B3LYP-D4/C-PCM gives the second transition state in the aqueous cleavage of the Si-O bond of Si(OH)2F-OSi(OH)3 (a cluster model of SiO2) by water (helped by NH4⁺) (3 further explicit waters, etchant at 1 mol/L, associative path; at this point: H transfer) a Si-O distance (bond to the leaving group) of 1.701 Å and a magnitude of the imaginary frequency of 392 cm-1.
B3LYP-D4/C-PCM gives the first intermediate in the aqueous cleavage of the Si-O bond of Si(OSiH3)F2-OSiH3 (a cluster model of SiO2) by water (helped by H2PO4⁻) (3 further explicit waters, etchant at 1 mol/L, associative path; at this point: adduct) a Si-O distance (bond to the leaving group) of 1.647 Å.
B3LYP-D4/C-PCM predicts that the fourth transition state in the aqueous cleavage of the Si-O bond of Si(OSiH3)(OH)F-OSiH3 (a cluster model of SiO2) by water (helped by H3PO4) (3 further explicit waters, etchant at 1 mol/L, associative path; at this point: Si-O breaks) has a Si-O distance (bond to the leaving group) of 2.235 Å and a magnitude of the imaginary frequency of 123 cm-1.
B3LYP-D4/C-PCM predicts that the second transition state in the aqueous cleavage of the Si-O bond of Si(OH)2F-OSiH3 (a cluster model of SiO2) by HO2⁻ (keeping its O-O bond) (3 further explicit waters, etchant at 1 mol/L, associative path; at this point: Si-O breaks) has a Si-O distance (bond to the leaving group) of 2.396 Å and a magnitude of the imaginary frequency of 111 cm-1.
B3LYP-D4/C-PCM predicts that the second transition state in the aqueous cleavage of the Si-O bond of Si(OH)-O at a corner of the prism Si6O9, on the edge between its two triangles, whose other corners bear H (a cluster model of SiO2) by HF2⁻ (3 further explicit waters, etchant at 1 mol/L, associative path; at this point: Si-F forms and H transfer) has a Si-O distance (bond to the leaving group) of 1.716 Å, a magnitude of the imaginary frequency of 220 cm-1, a Si-F distance (forming bond) of 2.220 Å and an angle between the forming bond and the bond to the leaving group of 178 degrees.
ωB97X-D3(BJ) gives the reactant complex of the gas-phase reaction Si(CH3)3(OCH3) + cyclo[OSiH2OSiH2] → Si(CH3)3(OSiH2OSiH2OCH3) (singlet; second reactant: a molecular model of a siloxane ring of two Si; surface modeled: silica) a Si-O distance (bond that the reaction breaks) of 1.70 Å, a Si-O distance (shorter bond that the reaction forms) of 2.28 Å, a Si-O Mayer bond order (shorter bond that the reaction forms) of 0.24, a Si-O distance (longer bond that the reaction forms) of 3.22 Å and a Si-O Mayer bond order (longer bond that the reaction forms) of 0.00.
B3LYP-D4/C-PCM predicts that the first transition state in the aqueous cleavage of the Si-O bond of Si(C3H7)(OH)2-OSiH3 (a cluster model of a low-k film or a silane's monolayer) by F⁻ (3 further explicit waters, etchant at 1 mol/L, associative path; at this point: Si-F forms) has a Si-O distance (bond to the leaving group) of 1.676 Å, a magnitude of the imaginary frequency of 151 cm-1, a Si-F distance (forming bond) of 2.265 Å and an angle between the forming bond and the bond to the leaving group of 171 degrees.
B3LYP-D4/C-PCM predicts that the second transition state in the aqueous cleavage of the Si-O bond of Si(OSiH3)(OH)2-OSiH3 (a cluster model of SiO2) by OH⁻ with N(CH3)4⁺ (3 further explicit waters, etchant at 1 mol/L, its parts already together, associative path; at this point: Si-O breaks) has a Si-O distance (bond to the leaving group) of 2.290 Å and a magnitude of the imaginary frequency of 193 cm-1.